r2SCAN+rVV10 predicts that the reaction MoO2Cl2 → MoOCl2* + O* at a full inhibitor layer of butylphosphonic acid (bound by BuPO3H2 → PC4H10O3* + ½ H2; 5.7 per nm²) on bare Ru(0001) (1.57 nm² cell) (remark: not checked against measurements; includes a rearrangement of the surface; other bonds change too; the inhibitors move aside, over an unknown barrier; the reference layer relaxed to a lower form) has a reaction energy (from the separated reactants to the adsorbed products) of -0.24 eV.

r2SCAN+rVV10 gives the etch step *Mo + *Cl → MoCl(g) (the Mo is an adatom, and takes Cl from the terrace) on (110) surface of molybdenum carrying 0.9 Cl per nm² on the terrace (1.12 nm² surface cell) (remark: not checked against measurements) a reaction energy (to the adsorbed products, before desorption) of 0.50 eV.